DFT-r2SCAN run on intermetallic Au₈ZnAl₂ (1 0 0) surface (P1̄, #2), thickness t = 9.0 Å finished: nearest-neighbor distance averaged over all atoms = 2.551 angstrom, film thickness measured between the outermost atomic centers = 7.144 angstrom, min. internuclear distance = 2.520 angstrom
DFT-PBEsol run on Hf₃Si (hafnium silicide), (111) slab, ~7 Å thick, outermost Hf replaced by Ti finished: nearest-neighbor distance averaged over all atoms = 2.765 angstrom, z_max − z_min of the atomic positions = 4.666 angstrom, d_NN between a substituted site and the rest of the film = 2.700 angstrom
r2SCAN+rVV10 run on SnGeSe2 (P21/c), sheet, 2 layers finished: nearest-neighbor distance averaged over all atoms = 2.593 angstrom, z_max − z_min of the atomic positions = 8.625 angstrom, average spacing between adjacent layers = 5.604 angstrom
DFT-r2SCAN run on rhombohedral barium cerate (112̄0) surface (R3̄c, #167), thickness t = 9.4 Å finished: nearest-neighbor distance averaged over all atoms = 2.275 angstrom, film thickness measured between the outermost atomic centers = 8.072 angstrom, min. internuclear distance = 2.039 angstrom
DFT-r2SCAN run on RuAgO4 (P-1), (010) surface, 14.4 Å film finished: nearest-neighbor distance averaged over all atoms = 1.807 angstrom, film thickness measured between the outermost atomic centers = 13.52 angstrom, min. internuclear distance = 1.397 angstrom
DFT-r2SCAN run on CaScSe₂ (calcium scandium selenide) (P4/mmm, #123), (1 1 0) slab, thickness t = 8.4 Å finished: nearest-neighbor distance averaged over all atoms = 2.770 angstrom, film thickness measured between the outermost atomic centers = 5.979 angstrom, min. internuclear distance = 2.561 angstrom
DFT-r2SCAN run on intermetallic Mg₅LaAg₄ (1 0 1) surface (P4/mmm, #123), thickness t = 9.7 Å finished: nearest-neighbor distance averaged over all atoms = 2.860 angstrom, film thickness measured between the outermost atomic centers = 8.949 angstrom, min. internuclear distance = 2.749 angstrom
DFT-r2SCAN run on intermetallic AgCu₂Al (1 1 0) surface (P4mm, #99), thickness t = 8.7 Å finished: nearest-neighbor distance averaged over all atoms = 2.523 angstrom, min. internuclear distance = 2.463 angstrom
DFT-HSE06 run on K₂Sn₃Te₅ (potassium tin telluride) (C2/m, #12), (1 0 0) slab, thickness t = 13.6 Å finished: nearest-neighbor distance averaged over all atoms = 2.991 angstrom, film thickness measured between the outermost atomic centers = 12.16 angstrom, min. internuclear distance = 2.722 angstrom
DFT-PBEsol run on La2Au4Ag3, (001) film, about 7 Å thick (on the ordered crystal's own axes), with Cu for the outermost Au finished: nearest-neighbor distance averaged over all atoms = 2.757 angstrom, z_max − z_min of the atomic positions = 4.268 angstrom, d_NN between a substituted site and the rest of the film = 2.641 angstrom
DFT-HSE06 run on Cd₃S₂Se (0 1 0) surface (Fdd2, #43), thickness t = 6.3 Å finished: nearest-neighbor distance averaged over all atoms = 2.507 angstrom, film thickness measured between the outermost atomic centers = 4.683 angstrom, min. internuclear distance = 2.465 angstrom
DFT-r2SCAN run on Rh2WO6 (P42/mnm), (001) surface, 9.0 Å film finished: nearest-neighbor distance averaged over all atoms = 1.912 angstrom, film thickness measured between the outermost atomic centers = 7.368 angstrom, min. internuclear distance = 1.807 angstrom
DFT-PBEsol run on Sc2MnFeCGe2 (Cm), (010) surface, 7.3 Å film finished: nearest-neighbor distance averaged over all atoms = 2.078 angstrom, film thickness measured between the outermost atomic centers = 5.937 angstrom, min. internuclear distance = 1.767 angstrom
DFT-PBEsol run on Sc₃Ga₂N₅ (scandium gallium nitride), (001) slab, thickness ≈ 8 Å, indexed as {110} in the underlying cubic cell, P substituted for the outermost N finished: nearest-neighbor distance averaged over all atoms = 2.203 angstrom, z_max − z_min of the atomic positions = 7.985 angstrom, d_NN between a substituted site and the rest of the film = 2.436 angstrom
DFT-HSE06 run on Li₂MgTiO₄ (lithium magnesium titanium oxide) (I4̄m2, #119), (1 0 0) slab, thickness t = 8.1 Å finished: nearest-neighbor distance averaged over all atoms = 1.941 angstrom, film thickness measured between the outermost atomic centers = 6.649 angstrom, min. internuclear distance = 1.791 angstrom
DFT-r2SCAN run on Sr3RhN3 (P63/m), (0001) surface, 7.9 Å film finished: nearest-neighbor distance averaged over all atoms = 2.190 angstrom, film thickness measured between the outermost atomic centers = 5.196 angstrom, min. internuclear distance = 1.862 angstrom